According to r2SCAN molecular dynamics, one impact of a neutral 25 eV Cl atom on a-SiO2 with 1.4 free OH/nm² (normal incidence, impact parameters 0.34 Å to O (0.6 Å deep) and 1.46 Å to Si (1.2 Å deep), slab at 0 K, depth measured from the topmost host atom, positive inward) (remark: one trajectory, not a mean; a learned potential made the glass) has a kinetic energy of the projectile (at 37.7 fs) of 3.39 eV, a kinetic energy of the projectile (at 53.5 fs) of 2.51 eV, a kinetic energy of the projectile (at 95.8 fs) of 0.93 eV, a kinetic energy of the projectile (at 170 fs) of 0.38 eV, a kinetic energy of the projectile (at 207.2 fs) of 0.60 eV and a kinetic energy of the projectile (at 265.7 fs) of 0.90 eV.

At the r2SCAN molecular dynamics level, one impact of a neutral 25 eV Kr atom on pristine Si(100) in the p(2×2) asymmetric-dimer structure (impact along the surface normal, target point offset 0.1 Å from the highest Si, initial lateral distances 0.10 Å to top Si and 1.82 Å to subsurface Si (1.4 Å deep), substrate temperature 0 K, depths referenced to the highest host atom, positive inward) (remark: one trajectory, not a mean) shows a kinetic energy of the projectile (at 69.8 fs) of 4.08 eV, a kinetic energy of the projectile (at 121.3 fs) of 1.51 eV, a kinetic energy of the projectile (at 205.3 fs) of 0.55 eV, a kinetic energy of the projectile (at 304.3 fs) of 2.35 eV and a kinetic energy of the projectile (at 358.3 fs) of 2.39 eV.